CdZn3STe3 [R3m] was studied in DFT (PBEsol) (remark: doubtful), where its static relative permittivity equals 11.8.
antifluorite K2O was studied in DFT (r2SCAN), where its lowest optical phonon frequency at Γ (imaginary shown as negative) equals 156.1 1/cm.